Simulation summary

Formula & Symmetry & System & Theory & Remark & Result \\
\hline
Ag₁₅CuCd₈Ge₈Se₃₂ & P1 & - & HSEsol & - & calculated VBM–CBM gap 0.8 eV \\
W2As3TeSe3 & P312 & - & r²SCAN+rVV10 & - & bulk modulus K 35 GPa \\
Re5B6 & P63/mmc & - & r2SCAN & - & bulk modulus K 361 GPa \\
MnCo4Ga3 & Pmmm & - & r2SCAN & - & ρ_calc 8.83 g/cm3; decomposition energy ΔE_d (compound minus competing phases) 8 meV per atom; cohesive energy E_c 4.04 eV atom⁻¹; electronic DOS g(E_F) 0.35 per eV per atom \\
Tb2CdS4 & Fd-3m & - & HSE06 & 4f levels left out & calculated minimum direct band gap 1.99 eV; calculated electronic band gap E_g with SOC included 1.95 eV \\
TlGa₁₂As₁₃ & R3 & - & r2SCAN & - & ρ_calc 5.53 g/cm3; decomposition energy ΔE_d (compound minus competing phases) 15 meV per atom; cohesive energy E_c 3.23 eV atom⁻¹ \\
Nb₉O₂₁(PO₄) & C2 & - & r2SCAN & - & net magnetization 0.0 μB/atom \\
Ti2SnB2 & P-6m2 & - & r2SCAN & - & formation energy per atom -0.8 eV atom⁻¹ \\
Pb2MoO5 & C2/m & (11-1) surface & r2SCAN & - & surface energy γ 0.2 J m⁻² \\
V₉W₃Fe₄Sb₂ & Imm2 & - & r2SCAN & the magnetic order is undecided & net magnetization 0.0 μB/atom \\
Mo3Te4 & R-3 & (10-11) surface, slab: large & RPBE & - & adsorption energy of atomic hydrogen at the GGA-RPBE level 0.17 eV; adsorption energy of atomic chlorine at the GGA-RPBE level -0.38 eV; difference in energy of adsorption (H minus Cl) at the GGA-RPBE level 0.56 eV \\
Li₇Sr₄CuSi₄O₁₆ & P4̄ & - & HSE06 & - & calculated VBM–CBM gap 4.3 eV \\